Calculated properties

## gaseous benzotriazole, C atom (bonded to H and 2 C; C-C 1.38 to 1.39 Å), single molecule in vacuum
r²SCAN+rVV10 results
length of the C–H bond: 1.08 Å

## beta-trisilicon tetranitride, C_N–H_i center, charge state 0, Cs symmetry
RPBE at r²SCAN's lattice results
C–H bond length at the defect: 1.111 Å

## a-SiO2 with OH coverage of 4.1 nm⁻², C atom (in C12H14Hf; bonded to 3 H and C; one of 2 alike) of the adsorbed product of the step O-H* + O-Hf(MeCp)2(OMe)* → (O)2Hf(MeCp)2* + MeOH (earlier: Hf(MeCp)2Me(OMe) binds at O-H and loses Me as CH4), at a coverage of 0.69/nm²
r²SCAN+rVV10 results
remark: one small patch, and a learned potential made the glass; the surface is metastable, as it has a lower form; the product may have lower forms
length of the C–H bond: 1.09 Å
bond distance R(C–C): 1.49 Å
vertical offset Δz from the highest non-H atom of the pre-adsorption surface: 2.1 Å

## gaseous 2,4-dimethyl-1,3-pentadiene (Hdmpd), C atom (bonded to 3 H and C; the higher in binding energy of 2 such), single molecule in vacuum
r²SCAN+rVV10 results
length of the C–H bond: 1.09 Å
bond distance R(C–C): 1.50 Å

## Ru(0001), with a full layer of H in fcc hollows, C atom (in CHF3, which has no bond to the surface; bonded to H and 3 F) of reacted CF3 (turned into CHF3 (with H from the slab, with no bond to the surface)), coverage 0.99 per nm²
r²SCAN+rVV10 results
remark: other products may be lower
length of the C–H bond: 1.09 Å
smallest bonded C–F distance: 1.33 Å
distance from C to its farthest bonded F neighbor: 1.34 Å
vertical offset Δz from the highest non-H atom of the pre-adsorption surface: 3.6 Å

## clean RuAl(110) surface, C atom (bonded to H, 2 C and Ru, and to Ru of the surface; one of 2 alike) of intact adsorbed (benzene)(1,3-cyclohexadiene)ruthenium, at a coverage of 1.00/nm²
r²SCAN+rVV10 results
remark: partly dissociated, with a bond stretched by over 18%; at best metastable, as a reacted form is lower
length of the C–H bond: 1.19 Å
minimum bond distance r_min(C–C): 1.43 Å
C-C bond length (max): 1.46 Å
length of the C–Ru bond: 2.10 Å
length of the C-Ru bond to the substrate: 2.24 Å
vertical offset Δz from the highest non-H atom of the pre-adsorption surface: 2.3 Å

## gaseous dichlorodimethylsilane (SiMe2Cl2), C atom (bonded to 3 H and Si; one of 2 alike), single molecule in vacuum
r²SCAN+rVV10 results
length of the C–H bond: 1.09 Å
length of the C–Si bond: 1.85 Å

## gaseous dicobalt hexacarbonyl tert-butylacetylene (CCTBA), C atom (bonded to H, C and 2 Co), single molecule in vacuum
r²SCAN+rVV10 results
length of the C–H bond: 1.08 Å
bond distance R(C–C): 1.34 Å
length of the C–Co bond: 1.94 Å

## clean GaAs(110) surface, C atom (bonded to 3 H and C) of intact adsorbed EtSH, at a coverage of 0.74/nm²
r²SCAN+rVV10 results
length of the C–H bond: 1.09 Å
bond distance R(C–C): 1.52 Å
vertical offset Δz from the highest non-H atom of the pre-adsorption surface: 3.4 Å

## hydroxyl-covered monoclinic HfO2(-111) with OH densities of 2.3 nm⁻² (terminal) and 2.3 nm⁻² (bridging), C atom (in C5H13O2Si; bonded to 2 H, C and Si) of the adsorbed product of the step O-H* + Si(nPr)(OMe)3 → O-Si(nPr)(OMe)2* + MeOH, at a coverage of 0.76/nm²
r²SCAN+rVV10 results
remark: the product may have lower forms
length of the C–H bond: 1.10 Å
bond distance R(C–C): 1.53 Å
length of the C–Si bond: 1.90 Å
vertical offset Δz from the highest non-H atom of the pre-adsorption surface: 2.4 Å

## gaseous methoxo(methyl)bis(methylcyclopentadienyl)hafnium (Hf(MeCp)2Me(OMe)), C atom (bonded to 3 H and C; one of 2 alike), single molecule in vacuum
r²SCAN+rVV10 results
length of the C–H bond: 1.09 Å
bond distance R(C–C): 1.49 Å

## pristine W(110), C atom (bonded to H, N and C, and to W of the surface; one of 2 alike) of intact adsorbed imidazole, at a coverage of 0.88/nm²
r²SCAN+rVV10 results
length of the C–H bond: 1.08 Å
length of the C–N bond: 1.43 Å
bond distance R(C–C): 1.46 Å
length of the C-W bond to the substrate: 2.15 Å
vertical offset Δz from the highest non-H atom of the pre-adsorption surface: 2.1 Å